Calculated properties

We ran HSE06+D3(BJ) on As4 O2 S1 Se3 in P1, no. 1 (remark: doubtful: the cell and its end members may not have kept one structure) and found that its formation energy referenced to the P1 phases of As$_2$OS$_2$ and As$_2$OSe$_2$ is 21.18 meV atom⁻¹.
We ran r²SCAN+D3(BJ) on As2 O1 S1 Se1 in P1, no. 1 (remark: doubtful: the cell and its end members may not have kept one structure) and found that its formation energy referenced to the P1 phases of As$_2$OS$_2$ and As$_2$OSe$_2$ is 13.02 meV atom⁻¹.